Computed values

With DFT-r2SCAN, we obtain for the (100) surface of FeIr2Rh [I4/mmm] (7.6 Å film) a surface energy of 2.87 J/m^2.

With r2SCAN+rVV10, we obtain for the orthorhombic Cl3 I1 Pd1 Rb2(110) surface [Amm2] (d_slab = 10.3 Å) a surface energy of 0.27 J/m^2.

With DFT-r2SCAN, we obtain for the rhombohedral Cu1 Ni2 Sn4(10-11) surface [R-3m] (d_slab = 3.6 Å) a surface energy of 0.82 J/m^2.

With GAM, we obtain for the (100) surface of HfNbAg [P4/nmm] (8.5 Å film) a surface energy of 2.12 J/m^2.

With optB88-vdW, we obtain for the monoclinic Au1 Ir1 Ti1(100) surface [C2/m] (d_slab = 17.4 Å) (remark: doubtful: it includes the strain energy of another functional's geometry) a surface energy of 2.09 J/m^2.

With vdW-DF3-opt2, we obtain for the tetragonal La5 Ru1 Te4(001) surface [I4/m] (d_slab = 9.6 Å) (remark: doubtful: it includes the strain energy of another functional's geometry) a surface energy of 0.58 J/m^2.

With MACE-MPA-0 (machine-learned potential), we obtain for the cubic Cu1 Ga1 Hf1 Sc1(110) surface [F-43m] (d_slab = 4.6 Å) a surface energy of 1.26 J/m^2.

With DFT-PBEsol, we obtain for the hexagonal Al1 Au5(10-10) surface [P-62m] (d_slab = 12.9 Å) a surface energy of 1.15 J/m^2.

With PET-OMat-S (machine-learned potential), we obtain for the tetragonal Nb1 Sn2(001) surface [I4/mmm] (d_slab = 18.5 Å) a surface energy of 0.82 J/m^2.

Calculations on the (001) surface of BaCdO2 [Pnma] (6.0 Å film) with SevenNet-l3i5 (machine-learned potential) yield a surface energy of 0.61 J/m^2.

With DFT-PBEsol, we obtain for the tetragonal Au4 In1 Sr1 Zn1(100) surface [I-4m2] (d_slab = 3.5 Å) a surface energy of 1.06 J/m^2.

With r2SCAN+D3(BJ), we obtain for the (110) surface of Mg4La2PtAg [Amm2] (7.8 Å film) a surface energy of 1.34 J/m^2.

With PET-OMat-S (machine-learned potential), we obtain for the tetragonal Co2 Fe1 Ni1(110) surface [P4mm] (d_slab = 3.5 Å) a surface energy of 2.47 J/m^2.

With DFT-r2SCAN, we obtain for the tetragonal Co3 Mo1 Ti4(110) surface [P4/mmm] (d_slab = 8.5 Å) a surface energy of 2.11 J/m^2.

Calculations on the tetragonal F2 H1 Tl1(100) surface [I4/mcm] (d_slab = 11.7 Å) with DFT (LDA) (remark: doubtful: it includes the strain energy of another functional's geometry) yield a surface energy of 0.25 J/m^2.

With DFT-r2SCAN, we obtain for the monoclinic Mg6 S5 Se1(010) surface [C2/m] (d_slab = 5.5 Å) a surface energy of 1.22 J/m^2.

Calculations on the (001) facet of tetragonal Ba2GeO4 (barium orthogermanate) [I4/mmm] (d_slab = 19.4 Å) with HSEsol (remark: doubtful: it includes the strain energy of another functional's geometry) yield a surface energy of 0.37 J/m^2.

Calculations on the (001) surface of scheelite-type CsTcO4 [I41/a] (13.9 Å film) with AM05 (remark: doubtful: it includes the strain energy of another functional's geometry) yield a surface energy of 0.13 J/m^2.

Calculations on the monoclinic Pd2 Pt8 Rh1(001) surface [C2/m] (d_slab = 17.8 Å) with r2SCAN+D3(BJ)-ATM yield a surface energy of 2.26 J/m^2.

With PET-OMat-S (machine-learned potential), we obtain for the (001) surface of Ca2MnN3 [P-1] (11.5 Å film) a surface energy of 0.96 J/m^2.

With DFT-PBEsol, we obtain for the (110) surface of Sb2OS2 [Cmc21] (11.1 Å film) a surface energy of 0.31 J/m^2.

Calculations on the trigonal ordered In0.25Al0.75As0.75Sb0.25(11-20) surface [P3m1] (d_slab = 10.4 Å) with DFT-r2SCAN yield a surface energy of 0.57 J/m^2.

Calculations on the double perovskite Sr2LuBiO6(010) surface (d_slab = 8.9 Å) with r2SCAN+D4 yield a surface energy of 1.41 J/m^2.

Calculations on the tetragonal Al1 In2 Zr3(110) surface [P4/mmm] (d_slab = 4.4 Å) with DFT-PBEsol yield a surface energy of 1.54 J/m^2.

Calculations on the orthorhombic Bi1 In1 Se3(010) surface [Pnma] (d_slab = 4.1 Å) with DFT-HSE06 yield a surface energy of 0.14 J/m^2.

With DFT-r2SCAN, we obtain for the hexagonal N1 V2 Zn1(10-10) surface [P63/mmc] (d_slab = 7.4 Å) a surface energy of 2.61 J/m^2.

Calculations on the monoclinic Ag3 F7 Mn1(010) surface [Cm] (d_slab = 7.1 Å) with DFT-PBEsol yield a surface energy of 0.28 J/m^2.

With DFT-PBEsol, we obtain for the orthorhombic Cr1 P2 Ru1(110) surface [Pmc21] (d_slab = 8.1 Å) (remark: doubtful) a surface energy of 1.75 J/m^2.

With DFT-PBEsol, we obtain for the tetragonal Ag1 Au1 Sc1 Y1(110) surface [P4mm] (d_slab = 9.7 Å) a surface energy of 1.16 J/m^2.

Calculations on the hexagonal Mo3 Ni1 Ru2(11-20) surface [P-6m2] (d_slab = 5.4 Å) with HISS (remark: doubtful: it includes the strain energy of another functional's geometry) yield a surface energy of 2.73 J/m^2.

With DFT-PBEsol, we obtain for the tetragonal Co1 Cu2 Sc3(110) surface [P4/mmm] (d_slab = 8.9 Å) a surface energy of 1.46 J/m^2.

With r2SCAN+SOC, we obtain for the monoclinic ordered InAs0.4Sb0.6(010) surface [Cm] (d_slab = 9.0 Å) (remark: doubtful: it includes the strain energy of another functional's geometry) a surface energy of 0.45 J/m^2.